DFT results

## NpSn$_3$ in P4/mmm, +0.5% equibiaxial strain in (100)
HSE06 results
DOS within ~0.4 eV of E$_F$: 0.429 states/eV per atom
maximum local spin moment: 3.826 μB
expt.: unstrained NpSn3 (Pm-3m): ordered moment 0.28 μB (for Np)

## Hf$_3$PtCu$_2$Zn$_3$ in P$\bar{6}$2m
optB88-vdW results
DOS within ~0.2 eV of E$_F$: 0.817 states/eV per atom

## AlHf$_2$NbO$_8$ in I$\bar{4}$m2
PBEsol results
median energy of optical transitions: 8.040 eV
harmonic mean of the directional hole effective masses: 2.098 m0

## Sc$_2$AlNbO$_7$ in C2/m, 0% unlike-species pairs, C2/m ordering
optPBE-vdW results
energy difference ΔE with respect to the Cm ordered configuration: 78.97 meV atom⁻¹

## TiIrNi$_2$Ge$_2$ in P4mm
HSE12s results
theoretical band gap: 0.00 eV

## IrNiSi in P4/nmm
HSE06 results
theoretical band gap: 0.00 eV

## CsRbK$_2$Sr$_4$Bi$_4$ in I4mm, +0.8% equibiaxial strain in (001)
HSE06 results
theoretical E$_g$ (direct): 1.260 eV
harmonic mean of the directional hole effective masses: 0.807 m0
median energy of optical transitions: 3.419 eV

## RbLiAg$_2$Te$_2$ in P$\bar{3}$m1
r²SCAN+rVV10 results
remark: doubtful: it includes the strain energy of another functional's geometry
enthalpy of formation: -0.67 eV atom⁻¹

## Ta$_4$CoP in P4/mcc
LAK results
DOS within ~0.4 eV of E$_F$: 0.582 states/eV per atom

## NaGaS$_2$ in I$\bar{4}$2d
r2SCAN results
stiffness matrix element C13: 33.89 GPa
stiffness matrix element C33: 33.27 GPa
stiffness matrix element C44: 23.89 GPa
ν (Hill average): 0.356
longitudinal sound velocity v$_l$ (polycrystalline): 4.402 km s⁻¹
transverse sound velocity v$_t$ of the polycrystalline aggregate: 2.082 km s⁻¹

## Cs$_3$H$_2$F in P$\bar{3}$m1
evGW0@r²SCAN results
optical absorption threshold at 10 per micron: 5.780 eV
R at 589 nm: 4.876 %
index of refraction at 589 nm: 1.567
absorption index k at 589 nm: 0.000
index of refraction at 193 nm: 1.823
absorption index k at 193 nm: 0.277

## Cs$_2$MoBr$_5$I in I4mm
HSE06 results
maximum local spin moment: 1.756 μB

## SrBaSe2O8 in P-3m1, #164, on the lattice of BaSrS2O8
SevenNet-0 (machine-learned potential) results
stiffness matrix element C44: 24.54 GPa
ν (Hill average): 0.397
longitudinal sound velocity v$_l$ (polycrystalline): 4.749 km s⁻¹
transverse sound velocity v$_t$ of the polycrystalline aggregate: 1.963 km s⁻¹
Debye temperature from elastic wave velocities: 254.7 K

## PbSnS$_2$ in Amm2, +2% equibiaxial strain in (001)
rVV10 results
volume per atom: 26.6 Å^3/atom

## Sn3SSe3Te2 in P3m1, P3m1 order with 0% unlike pairs
r²SCAN+rVV10 results
remark: doubtful: it includes the strain energy of another functional's geometry
E$_{rel}$ (reference: P3m1 ordering, 25% unlike pairs): -0.131 meV atom⁻¹

## TaNi$_4$Al$_3$ in P4/mmm
PBEsol+DMFT results
largest screened d-shell local moment in the paramagnetic phase: 0.076 μB
maximum equal-time d-shell moment: 0.998 μB
quasiparticle mass enhancement: 1.165